First-principles data

BeCu₂GeSe₃S in Cm, no. 8 was studied in r²SCAN+rVV10, where its alloy formation enthalpy from the I4̄2m parent compounds BeCu₂GeS₄ and BeCu₂GeSe₄ equals 3.672 meV atom⁻¹.

Within SOGGA, BeCu₂GeSe₂S₂ in C2, no. 5 is found to have an alloy formation enthalpy from the I4̄2m parent compounds BeCu₂GeS₄ and BeCu₂GeSe₄ of 3.278 meV atom⁻¹.